Computed values

According to GGA-PBEsol, Fr3AtI2Br3Cl3 [Cm] has a transverse elastic wave velocity in the polycrystal of 1.014 km/s and a Debye temperature Θ_D from the average sound velocity of 100.2 K.
According to PET-MAD-S 1.6 (machine-learned potential), SrIr₂As₂ [I4/mmm, tetragonal] has an elastic stiffness coefficient c44 of 11.82 GPa and a VRH Poisson's ratio of 0.340.
At the r²SCAN+D4 level, Ca₃Mg₃N₄ [C2, monoclinic] (remark: doubtful: the cell and its end members may not have kept one structure) shows an E_mix (ref. Ca₃N₂ and Mg₃N₂, both R-3c) of 79.25 meV atom⁻¹.
According to r²SCAN, magnesium selenide (MgSe) [R3m, rhombohedral] (+0.8% [1-100] uniaxial strain) has a strain-induced change in total energy of 0.252 meV atom⁻¹ and a uniaxial stress (tension positive) of 0.400 GPa.
According to HSE, Ba₂IrNiO₆ [Fm-3m, cubic] (under biaxial strain of +3% in the (001) plane, other dimensions fixed) (remark: without LO-TO splitting) has a top zone-centre optical mode of 722 cm-1.
At the r²SCAN+D3(BJ) level, CaAcGaO₄ [I4mm, tetragonal] (keeping the SrAcGaO₄ lattice) (remark: without LO-TO splitting) shows a top zone-centre optical mode of 622 cm-1.
At the rVV10 level, SrPb₃O₄ [Pm, monoclinic] shows a conduction-band effective mass of 0.30 m0.
According to TM, YTiC [P4/nmm, tetragonal] (keeping the YTiO lattice) has a density of states within about 0.2 eV of the Fermi energy of 0.826 states/eV per atom.
According to r²SCAN, ordered HgS₀.₇₅Te₀.₂₅ [Pmn2₁, orthorhombic] has an a-axis length of 8.591 Å, a lattice constant b of 7.449 Å, a cell parameter along the c axis of 7.049 Å, a calculated density of 7.555 g/cm³, an average distance from each atom to its closest neighbor of 2.600 Å and an average distance between Hg and its 4 nearest neighbours of 2.640 Å.
According to SevenNet-0 (machine-learned potential), BaAg₂SiTe₃Se [Cm, monoclinic] has a mean atomic volume of 31 Å3/atom.
According to HSE, SrFeIrP₂ [I-4m2, tetragonal] has a density of states within about 0.2 eV of the Fermi energy of 0.256 states/eV per atom, a polycrystalline shear modulus in the Voigt-Reuss-Hill approximation of 60.21 GPa, an E_VRH of 151.4 GPa, an elastic stiffness coefficient c11 of 259.3 GPa, an elastic stiffness coefficient c12 of 73.09 GPa and an elastic stiffness coefficient c13 of 56.69 GPa.
According to LDA, Al4PAs2Sb [I-42m] has a directionally averaged hole effective mass (harmonic mean) of 0.264 m0.
According to DD-PBE0, BaSbAsO₆ [P312, trigonal] has a theoretical min. direct gap of 6.369 eV.
At the HSE level, YTi2N3 [I4/mmm] (on the lattice of YZr2N3) (remark: without LO-TO splitting) shows a top zone-centre optical mode of 537 cm-1.
At the GGA-PBEsol level, NiAuAl2 [P3m1] shows a Debye temperature Θ_D from the average sound velocity of 274.8 K.
At the AM05 level, ordered In₀.₅Ga₀.₂₅Al₀.₂₅P [Cm, monoclinic] (under biaxial strain of -3.6% in the (100) plane, other dimensions fixed) shows a theoretical min. direct gap of 1.385 eV.